Computed values

Al3N2Sb [Immm] was studied in PBEsol, where its formation enthalpy equals -0.35 eV per atom. Within PBEsol, Cs2FH4In [No. 123] is found to have a formation enthalpy of -0.62 eV per atom. Within MS2, InAl5As3Sb3 [P3m1] (remark: doubtful: it includes the strain energy of another functional's geometry) is found to have a formation enthalpy of -0.32 eV per atom. InGa3P3Sb [P3m1] was studied in LDA (remark: doubtful: it includes the strain energy of another functional's geometry), where its formation enthalpy equals -0.22 eV per atom.